DFT results

| compound | space group | system | expt. | theory | remark | result |
|---|---|---|---|---|---|---|
| γ-GaSe | R3m, No. 160 | at a (0001) biaxial strain of -1% | unstrained GaSe (rhombohedral, 12 atoms per hexagonal cell, R3m): a = 3.75, c = 23.91 Å (Se-rich, 52 to 53.5 at.% Se) | PBE+D3(BJ) | - | lattice constant a 3.742 Å; unit-cell edge length c 23.99 Å |
| PtAuSn8 | - | thin (010)-oriented layer, film thickness ~12 Å, plane indexed on the ordered lattice, Ge replacing the outermost Sn atoms | - | r2SCAN+rVV10+SOC | - | work function Φ 4.5 eV |
| corundum-type V2O3 | - | (0001) surface plane, 4.8 Å thin film | V2O3 (R-3c): work function 4.9 eV (average for clean surface) | PBE | - | work function Φ 3.2 eV |
| CoNiSi4 | R-3m, No. 166 | (11-20) surface plane, 3.8 Å thin film | - | vdW-DF-C09 | doubtful: it includes the strain energy of another functional's geometry | surface energy γ 1.9 J m-2 |
| Ti2NbAl9 | C2/m, No. 12 | - | - | PBE | - | average DOS within approximately ±0.4 eV of the Fermi level 0.349 states/eV per atom |
| AlTaTe4 | P2/m, No. 10 | - | - | PBE+D3(BJ) | without LO-TO splitting | highest phonon wavenumber at q = 0 (without LO–TO splitting) 280 cm⁻¹ |
| ScAl4GaN6 | Cm, No. 8 | - | - | PET-OMAD-S (machine-learned potential) | - | speed of sound (shear waves, polycrystal) 6.011 km s⁻¹; θ_D from the mean sound velocity 951.3 K |
| Sc3In3AlN7 | Cm | neutral Sc vacancy (site 2 of 3), 28-atom cell | - | PBEsol | - | average displacement of first-nearest-neighbor atoms away from the defect site 0.153 Å; largest displacement of a host atom 0.215 Å |